Within r2SCAN meta-GGA, SnGe [P3m1, #156] (remark: without LO-TO splitting) is found to have a maximum zone-center phonon frequency (no LO-TO splitting) of 238 1/cm.
Within HSE06 hybrid DFT, fluorite-type cobalt disilicide [Fm$\bar{3}$m, #225] (remark: doubtful) is found to have a DOS within ~0.4 eV of E$_F$ of 0.222 states/eV per atom.
SiC [Imm2] (+2.25% biaxial strain in the (010) plane, other dimensions held) was studied in DFT (PBEsol), where its avg. NN distance r$_{NN}$ equals 1.772 Å, its minimum distance from Si to its nearest neighbors equals 1.937 Å and its maximum distance from Si to its first-shell neighbors equals 1.964 Å.
SrTa$_2$O$_6$ (strontium metatantalate) [P4/mmm, #123] was studied in DFT (PBEsol) (remark: doubtful: two programs disagree under PBEsol), where its lattice thermal conductivity parallel to c (300 K) equals 5.026 W m⁻¹ K⁻¹.
AlB$_2$N$_3$ [Imm2, #44] was studied in HSE06 hybrid DFT, where its computed bandgap energy equals 4.43 eV.
BaVN$_3$ [Cmcm, #63] was studied in LAK, where its computed bandgap energy equals 0.00 eV.
Within r²SCAN+rVV10, Ba$_2$MnZn$_2$As$_2$O$_2$ [I4/mmm, #139] (-0.5% (001) biaxial strain) is found to have a cell volume per atom of 18.9 Å3/atom.
Within GLLB-SC, Cs$_2$KCo$_3$Se$_6$ [C2/m, #12] (-2.4% (100) biaxial strain) is found to have a computed E$_g$^dir of 1.181 eV.
Within PET-OMAD-S (machine-learned potential), ZrTi2AgN [No. 123] is found to have an elastic modulus C$_{44}$ of 63.32 GPa, a Poisson's ratio (Voigt–Reuss–Hill average) of 0.296, a polycrystalline longitudinal elastic wave velocity v$_l$ of 6.143 km s⁻¹, a transverse acoustic velocity v$_T$ in polycrystalline form of 3.309 km s⁻¹ and a Debye temperature from elastic constants of 446.7 K.
HfSnS$_3$Te [P3m1, #156] was studied in r²SCAN+rVV10 (remark: without LO-TO splitting), where its maximum zone-center phonon frequency (no LO-TO splitting) equals 319 1/cm.
Within DD-RSH-CAM, HgZn$_2$Te$_3$ [C222$_1$, #20] is found to have a computed E$_g$^dir of 1.524 eV.
TeAsCl [P6$_3$mc, #186] (uniaxially strained by +2.4% along [1$\bar{1}$00], zero transverse strain) was studied in r²SCAN+D3(BJ), where its energy difference ΔE with respect to the unstrained lattice equals 3.635 meV atom⁻¹ and its uniaxial stress (+ tensile, − compressive) equals 1.778 GPa.
Within r²SCAN+D3(BJ), Sr6AsN [C2/m] is found to have a cell volume per atom of 39.1 Å3/atom.
Zr4GaN3 [Pm-3m] was studied in r2SCAN meta-GGA (remark: without LO-TO splitting), where its maximum zone-center phonon frequency (no LO-TO splitting) equals 413 1/cm.
Within DFT (PBEsol), Ba3In2O6 [I4/mmm] (-1% biaxial strain in the (110) plane) is found to have a wavenumber of the lowest-lying optical phonon at the Brillouin zone centre (negative if imaginary) of 54.96 1/cm, a direction-averaged optical dielectric constant of 4.803 and a static refractive index n(0) averaged over directions of 2.192.
Zr$_2$CuPdAl$_2$ [C2/m, #12] was studied in optB88-vdW (remark: doubtful: a missing or small moment may come from starting with too little spin, or none), where its DOS within ~0.4 eV of E$_F$ equals 1.000 states/eV per atom and its maximum site-projected spin moment equals 0.000 μ_B.
Within HSE06 hybrid DFT, La2CdCu [P4/mmm] is found to have a cell volume per atom of 27.6 Å3/atom.
Within mBEEF, In$_2$AlBP$_4$ [Amm2, #38] is found to have a computed bandgap energy of 0.78 eV.
Within DFT (PBEsol), Ti$_4$IrPt$_3$Ge$_4$ [P$\bar{4}$3m, #215] is found to have a polycrystalline longitudinal elastic wave velocity v$_l$ of 4.840 km s⁻¹, a transverse acoustic velocity v$_T$ in polycrystalline form of 2.226 km s⁻¹ and a Debye temperature from elastic constants of 289.2 K.
Within DFT (PBEsol), KAgF$_2$ [P6$_3$/mmc, #194] (+3% (11$\bar{2}$0) biaxial strain) is found to have a computed E$_g$^dir of 1.869 eV.
Within SCAN, Al$_2$LaInSi [I4mm, #107] (remark: doubtful: it includes the strain energy of another functional's geometry) is found to have an enthalpy of formation of -0.38 eV atom⁻¹.
Within DFT (PBEsol), Au$_2$C [P6$_3$/mmc, #194] is found to have a density of 15.97 g/cm3, an avg. NN distance r$_{NN}$ of 2.292 Å, an a-axis length of 3.108 Å, a lattice parameter c of 10.09 Å and a ⟨d⟩ from the C site to its 6 NNs of 2.292 Å.
TaMoZn4 [F-43m] (on the lattice of ZrMoZn4) was studied in HSE12, where its DOS within ~0.2 eV of E$_F$ equals 0.255 states/eV per atom.
YMoGa [P4/nmm, #129] was studied in SevenNet-l3i5 (machine-learned potential) (remark: doubtful: it relaxed to a cell whose proportions differ from the given one's by over 8%), where its Voigt–Reuss–Hill shear modulus equals 33.60 GPa, its E$_{VRH}$ equals 91.33 GPa, its elastic modulus C$_{11}$ equals 129.9 GPa, its elastic modulus C$_{12}$ equals 103.6 GPa, its elastic modulus C$_{13}$ equals 83.62 GPa and its elastic modulus C$_{33}$ equals 172.5 GPa.